| Formula | Case | Method | Remark | Result |
|---|---|---|---|---|
| amorphous 4:1:1 indium-gallium-zinc oxide | O atom (neighbours In at 2.10 Å (which has 4 O), In at 2.12 Å (4 O), In at 2.27 Å (6 O), In at 2.36 Å (6 O); 2.73 Å from the defect) at an O vacancy (charge +1; the missing O was bonded to 4 In; nearest metals In at 1.8 Å, In at 2.1 Å, In at 2.2 Å, In at 2.6 Å and In at 3.6 Å) | LAK on r2SCAN geometries | a learned potential made the glass; this form is never the stable one in HSE06 | site-projected s spin magnetisation (PAW sphere) 0.007 electrons; atomic p spin population (PAW sphere) 0.066 electrons |
| amorphous gallium zinc oxide with an atomic Ga:Zn ratio of 2:1 | Ga atom (neighbours O at 1.85, 1.88 and 1.89 Å; nearest metal Ga at 3.04 Å; 1.84 Å from the defect) with the most spin in its sphere at an O vacancy holding one H (charge 0; as H on metal; the missing O was bonded to 2 Ga and 1 Zn; nearest metals Ga at 1.8 Å, Ga at 2.1 Å, Zn at 2.4 Å, Ga at 3.6 Å and Ga at 3.6 Å) | HSE06 on r2SCAN geometries | a learned potential made the glass; it may ionize in a larger cell; this form is never the stable one in HSE06 | site-projected s spin magnetisation (PAW sphere) 0.196 electrons; atomic p spin population (PAW sphere) 0.119 electrons; nd↑ − nd↓ in the atom's PAW sphere 0.005 electrons |
| a-InGaZnO4 obtained at a quenching rate of 270 K ps⁻¹ | O atom (neighbours Ga at 1.94 Å (which has 4 O), Zn at 2.03 Å (5 O), Ga at 2.04 Å (5 O), Zn at 2.07 Å (4 O); 2.33 Å from the defect) at interstitial H (charge 0; as H on metal; nearest metals Zn at 1.7 Å, In at 2.1 Å, Ga at 2.7 Å, Zn at 2.8 Å and Ga at 3.0 Å) | LAK on r2SCAN geometries | a learned potential made the glass; the structure isn't a minimum in HSE06; this form is never the stable one in HSE06 | site-projected s spin magnetisation (PAW sphere) 0.004 electrons; atomic p spin population (PAW sphere) 0.118 electrons |
| amorphous In-Ga-Zn oxide (In:Ga:Zn = 2:1:1) | In atom (neighbours O at 2.07, 2.12, 2.12, 2.16 and 2.20 Å; nearest metal Zn at 3.04 Å; 4.13 Å from the defect) at interstitial H (charge 0; as H on metal; nearest metals Zn at 1.7 Å, In at 2.1 Å, Zn at 2.6 Å, In at 2.8 Å and In at 3.0 Å) | r2SCAN | a learned potential made the glass; the structure isn't a minimum in HSE06; this form is never the stable one in HSE06 | site-projected s spin magnetisation (PAW sphere) -0.002 electrons; atomic p spin population (PAW sphere) -0.001 electrons; nd↑ − nd↓ in the atom's PAW sphere 0.001 electrons |
| amorphous 1:3:6 indium-gallium-zinc oxide | Zn atom (neighbours O at 1.92, 2.00 and 2.07 Å; nearest metal Ga at 2.89 Å; 1.8 Å from the defect) with the most spin in its sphere at an O vacancy (charge +1; the missing O was bonded to 1 In, 1 Ga and 2 Zn; nearest metals Zn at 1.8 Å, Zn at 1.9 Å, Ga at 2.3 Å, In at 2.5 Å and Zn at 2.8 Å) | HSE06 on r2SCAN geometries | a learned potential made the glass; this form is never the stable one in HSE06 | site-projected s spin magnetisation (PAW sphere) 0.067 electrons; atomic p spin population (PAW sphere) 0.052 electrons; nd↑ − nd↓ in the atom's PAW sphere 0.001 electrons |
| amorphous indium gallium oxide with an atomic In:Ga ratio of 1:1 | In atom (neighbours O at 2.12, 2.13, 2.18, 2.19 and 2.29 Å; nearest metal Ga at 3.06 Å; 5.94 Å from the defect) at an O vacancy holding one H (charge 0; as H on metal; the missing O was bonded to 3 In; nearest metals In at 1.9 Å, In at 2.1 Å, Ga at 3.2 Å, In at 3.3 Å and In at 3.5 Å) | HSE06 on r2SCAN geometries | a learned potential made the glass; it may ionize in a larger cell; this form is never the stable one in HSE06 | site-projected s spin magnetisation (PAW sphere) 0.003 electrons; atomic p spin population (PAW sphere) 0.000 electrons; nd↑ − nd↓ in the atom's PAW sphere 0.000 electrons |
| amorphous 2:1:2 indium-gallium-zinc oxide | In atom (neighbours O at 2.02, 2.03, 2.14 and 2.22 Å; nearest metal Zn at 2.97 Å; 2.06 Å from the defect) at an O vacancy (charge +1; the missing O was bonded to 1 In, 1 Ga and 1 Zn; nearest metals Ga at 1.7 Å, Zn at 1.9 Å, In at 2.1 Å, Zn at 3.3 Å and In at 3.4 Å) | HSE06 on r2SCAN geometries | a learned potential made the glass; this form is never the stable one in HSE06 | site-projected s spin magnetisation (PAW sphere) 0.022 electrons; atomic p spin population (PAW sphere) 0.026 electrons; nd↑ − nd↓ in the atom's PAW sphere 0.011 electrons |
| amorphous In-Ga-Zn oxide (In:Ga:Zn = 1:4:1) | In atom (neighbours O at 2.07, 2.08, 2.12, 2.20 and 2.31 Å; nearest metal Zn at 2.89 Å; 4.87 Å from the defect) at an O vacancy (charge +1; the missing O was bonded to 1 In and 2 Ga; nearest metals Ga at 1.7 Å, In at 2.2 Å, Ga at 2.7 Å, In at 3.4 Å and Ga at 3.4 Å) | LAK on r2SCAN geometries | a learned potential made the glass; this form is never the stable one in HSE06 | site-projected s spin magnetisation (PAW sphere) 0.002 electrons; atomic p spin population (PAW sphere) 0.000 electrons; nd↑ − nd↓ in the atom's PAW sphere 0.000 electrons |
| amorphous indium zinc oxide with an atomic In:Zn ratio of 1:1 | In atom (neighbours O at 2.21, 2.27, 2.27, 2.29, 2.30, 2.33 and 2.34 Å; nearest metal Zn at 2.93 Å; 4.65 Å from the defect) at an O vacancy (charge +1; the missing O was bonded to 1 In and 3 Zn; nearest metals In at 1.7 Å, Zn at 2.2 Å, Zn at 2.4 Å, Zn at 2.9 Å and Zn at 3.3 Å) | LAK on r2SCAN geometries | a learned potential made the glass; it may ionize in a larger cell; this form is never the stable one in HSE06 | site-projected s spin magnetisation (PAW sphere) 0.002 electrons; atomic p spin population (PAW sphere) 0.000 electrons; nd↑ − nd↓ in the atom's PAW sphere 0.000 electrons |
| amorphous 1:1:2 indium-gallium-zinc oxide | O atom (neighbours Zn at 1.94 Å (which has 4 O), In at 2.16 Å (6 O), In at 2.21 Å (4 O), In at 2.22 Å (5 O); 2.89 Å from the defect) at an O vacancy holding two H (charge +1; as H2; the missing O was bonded to 2 In and 2 Zn; nearest metals In at 2.1 Å, Zn at 2.3 Å, In at 2.6 Å, Zn at 3.0 Å and Ga at 3.4 Å) | HSE06 on r2SCAN geometries | a learned potential made the glass; it may ionize in a larger cell; this form is never the stable one in HSE06 | site-projected s spin magnetisation (PAW sphere) 0.011 electrons; atomic p spin population (PAW sphere) 0.044 electrons |
| amorphous In-Ga-Zn oxide (In:Ga:Zn = 3:1:2) | O atom (neighbours Ga at 1.84 Å (which has 4 O), Zn at 2.04 Å (5 O), In at 2.15 Å (6 O), In at 2.39 Å (5 O); 2.96 Å from the defect) at an O vacancy (charge +1; the missing O was bonded to 3 In; nearest metals In at 2.0 Å, In at 2.0 Å, In at 2.2 Å, Ga at 3.5 Å and Zn at 3.7 Å) | HSE06 on r2SCAN geometries | a learned potential made the glass; this form is never the stable one in HSE06 | site-projected s spin magnetisation (PAW sphere) 0.005 electrons; atomic p spin population (PAW sphere) 0.039 electrons |
| amorphous 2:3:1 indium-gallium-zinc oxide | H atom (neighbours Ga at 1.61 Å (which has 3 O), In at 2.08 Å (5 O); nearest O at 2.65 and 2.67 Å) at an O vacancy holding one H (charge 0; as H on metal; the missing O was bonded to 2 In, 1 Ga and 1 Zn; nearest metals In at 1.9 Å, In at 2.0 Å, In at 2.6 Å, In at 2.8 Å and Ga at 3.4 Å) | LAK on r2SCAN geometries | a learned potential made the glass; this form is never the stable one in HSE06 | site-projected s spin magnetisation (PAW sphere) 0.002 electrons |
| amorphous gallium zinc oxide with an atomic Ga:Zn ratio of 1:1 | Ga atom (neighbours O at 1.83, 1.91 and 2.01 Å; nearest metal Ga at 2.72 Å; 1.63 Å from the defect) with the most spin in its sphere at an O vacancy (charge +1; the missing O was bonded to 2 Ga and 1 Zn; nearest metals Ga at 1.6 Å, Ga at 1.8 Å, Zn at 2.5 Å, Ga at 3.0 Å and Zn at 3.3 Å) | r2SCAN | a learned potential made the glass; this form is never the stable one in HSE06 | site-projected s spin magnetisation (PAW sphere) 0.108 electrons; atomic p spin population (PAW sphere) 0.092 electrons; nd↑ − nd↓ in the atom's PAW sphere 0.008 electrons |
| amorphous Ga-Zn oxide (Ga:Zn = 1:5) | H atom (neighbours Zn at 1.77 Å (which has 4 O), Zn at 1.83 Å (3 O); nearest O at 2.49 and 2.50 Å) with the most spin in its sphere at interstitial H (charge 0; as H on metal; nearest metals Zn at 1.8 Å, Zn at 1.8 Å, Zn at 2.6 Å, Zn at 2.7 Å and Zn at 3.1 Å) | LAK on r2SCAN geometries | a learned potential made the glass; the structure isn't a minimum in HSE06; this form is never the stable one in HSE06 | site-projected s spin magnetisation (PAW sphere) 0.158 electrons |
| amorphous In-Ga-Zn oxide (In:Ga:Zn = 5:1:3) | Ga atom (neighbours O at 1.82, 1.86 and 1.87 Å; nearest metal Zn at 2.63 Å; 1.84 Å from the defect) with the most spin in its sphere at an O vacancy (charge +1; the missing O was bonded to 2 In, 1 Ga and 1 Zn; nearest metals Ga at 1.8 Å, Zn at 2.0 Å, In at 2.5 Å, In at 3.0 Å and Ga at 3.5 Å) | r2SCAN | a learned potential made the glass; this form is never the stable one in HSE06 | site-projected s spin magnetisation (PAW sphere) 0.069 electrons; atomic p spin population (PAW sphere) 0.109 electrons; nd↑ − nd↓ in the atom's PAW sphere 0.008 electrons |
| amorphous In-Ga-Zn oxide (In:Ga:Zn = 3:2:1) | In atom (neighbours O at 2.06, 2.07, 2.10, 2.10 and 2.48 Å; nearest metal Ga at 3.02 Å; 2.33 Å from the defect) at an O vacancy (charge +1; the missing O was bonded to 3 In and 1 Ga; nearest metals Ga at 1.5 Å, In at 1.9 Å, In at 2.3 Å, In at 2.9 Å and Ga at 3.7 Å) | LAK on r2SCAN geometries | a learned potential made the glass; this form is never the stable one in HSE06 | site-projected s spin magnetisation (PAW sphere) -0.002 electrons; atomic p spin population (PAW sphere) -0.002 electrons; nd↑ − nd↓ in the atom's PAW sphere 0.004 electrons |
| amorphous 5:1:6 indium-gallium-zinc oxide | Zn atom (neighbours O at 1.97, 1.99, 2.00 and 2.01 Å; nearest metal Zn at 2.64 Å; 4.08 Å from the defect) at an O vacancy (charge +1; the missing O was bonded to 1 In and 3 Zn; nearest metals In at 1.6 Å, Zn at 2.0 Å, Zn at 2.2 Å, Zn at 2.6 Å and Zn at 3.0 Å) | LAK on r2SCAN geometries | a learned potential made the glass; this form is never the stable one in HSE06 | site-projected s spin magnetisation (PAW sphere) 0.002 electrons; atomic p spin population (PAW sphere) 0.002 electrons; nd↑ − nd↓ in the atom's PAW sphere 0.002 electrons |
| amorphous indium gallium oxide with an atomic In:Ga ratio of 1:2 | In atom (neighbours O at 2.11, 2.15, 2.21, 2.23, 2.24 and 2.26 Å; nearest metal Ga at 2.96 Å; 4.46 Å from the defect) at an O vacancy holding two H (charge +1; as H2; the missing O was bonded to 4 Ga; nearest metals Ga at 1.9 Å, Ga at 2.2 Å, Ga at 2.3 Å, Ga at 2.3 Å and Ga at 3.3 Å) | HSE06 on r2SCAN geometries | a learned potential made the glass; this form is never the stable one in HSE06 | site-projected s spin magnetisation (PAW sphere) 0.001 electrons; atomic p spin population (PAW sphere) 0.001 electrons; nd↑ − nd↓ in the atom's PAW sphere 0.001 electrons |
| amorphous 3:1:1 indium-gallium-zinc oxide | H atom (neighbours Zn at 1.72 Å (which has 4 O), In at 1.89 Å (4 O); nearest O at 2.49 and 2.52 Å) at interstitial H (charge 0; as H on metal; nearest metals Zn at 1.7 Å, In at 1.9 Å, In at 3.4 Å, In at 3.5 Å and Zn at 3.6 Å) | r2SCAN | a learned potential made the glass; the structure isn't a minimum in HSE06; this form is never the stable one in HSE06 | site-projected s spin magnetisation (PAW sphere) 0.097 electrons |
| amorphous indium gallium oxide with an atomic In:Ga ratio of 3:1 | O atom (neighbours Ga at 1.84 Å (which has 3 O), In at 2.21 Å (5 O), In at 2.32 Å (6 O), In at 2.37 Å (5 O); 2.76 Å from the defect) at an O vacancy (charge +1; the missing O was bonded to 3 In and 1 Ga; nearest metals Ga at 1.8 Å, In at 2.3 Å, In at 2.4 Å, In at 3.2 Å and In at 3.7 Å) | LAK on r2SCAN geometries | a learned potential made the glass; it may ionize in a larger cell; this form is never the stable one in HSE06 | site-projected s spin magnetisation (PAW sphere) 0.006 electrons; atomic p spin population (PAW sphere) 0.047 electrons |
| amorphous 1:2:1 indium-gallium-zinc oxide | O atom (neighbours Ga at 1.85 Å (which has 4 O), Ga at 1.88 Å (4 O), Zn at 2.05 Å (5 O); 2.89 Å from the defect) at an O vacancy holding one H (charge 0; as H on metal; the missing O was bonded to 1 In and 2 Ga; nearest metals In at 1.7 Å, Ga at 1.8 Å, In at 2.7 Å, Ga at 2.8 Å and Ga at 3.3 Å) | HSE06 on r2SCAN geometries | a learned potential made the glass; it may ionize in a larger cell; this form is never the stable one in HSE06 | site-projected s spin magnetisation (PAW sphere) 0.011 electrons; atomic p spin population (PAW sphere) 0.055 electrons |
| amorphous gallium zinc oxide with an atomic Ga:Zn ratio of 1:2 | O atom (neighbours Zn at 1.90 Å (which has 4 O), Zn at 1.92 Å (4 O), Zn at 2.01 Å (4 O), Zn at 2.08 Å (3 O); 3.35 Å from the defect) at an O vacancy (charge +1; the missing O was bonded to 1 Ga and 2 Zn; nearest metals Zn at 1.7 Å, Ga at 1.9 Å, Zn at 2.5 Å, Zn at 3.4 Å and Zn at 3.4 Å) | LAK on r2SCAN geometries | a learned potential made the glass; this form is never the stable one in HSE06 | site-projected s spin magnetisation (PAW sphere) 0.003 electrons; atomic p spin population (PAW sphere) 0.047 electrons |